{"formula": "a-InGaZnO4 (low density, 5.24 g/cc)", "case": "In atom (neighbours O at 2.06, 2.07, 2.16, 2.17 and 2.25 Å; nearest metal Ga at 2.91 Å; 6.5 Å from the defect) at an O vacancy (charge +1; the missing O was bonded to 2 In and 1 Ga; nearest metals In at 2.4 Å, In at 2.5 Å, Ga at 3.1 Å, Ga at 3.1 Å and In at 3.5 Å)", "xc": "LAK on r²SCAN geometries", "remark": "a learned potential made the glass; this form is never the stable one in HSE06", "s-like net spin within the atom's PAW radius [electrons]": 0.003, "α minus β p-electron population in the atom's PAW sphere [electrons]": 0.002, "local d spin magnetization in the PAW sphere [electrons]": 0.000}